Boltzmann equation in r²SCAN run on monoclinic lutetium(III) oxide [C2/m] finished: relative coherence contribution to the lattice thermal conductivity at 300 K (BTE, r2SCAN) = 9.06 %, anisotropy factor κ_lat(max)/κ_lat(min) at T = 300 K from the BTE with the r2SCAN meta-GGA = 1.42, κ_lat along the lowest-conductivity axis (T = 300 K, BTE, r²SCAN) = 4.31 W m-1 K-1, mean relative phonon linewidth at 300 K (BTE, r2SCAN) = 2.96 %, avg. lattice thermal conductivity (LTC) at 300 K with the r2SCAN meta-GGA = 5 W m-1 K-1 [experimental value: Lu2O3 (Ia-3): thermal conductivity 12.6 W/(m K) (single crystal, undoped)]
anisotropic Eliashberg theory in r²SCAN run on Hf2Ge [I4/mcm] finished: Tc within anisotropic Migdal-Eliashberg theory at the r2SCAN level = 0.0 K